AlGe2As3 (R3m); DFT (r2SCAN); net spin moment: 0.00 μB per atom
BaZnSn2Se6 (P1); r2SCAN+rVV10; net spin moment: 0.00 μB per atom
ZrGe (Fm-3m); DFT (PBE); net spin moment: 0.00 μB per atom
Cs2Sr3I8 (R-3m); DFT (r2SCAN); net spin moment: 0.00 μB per atom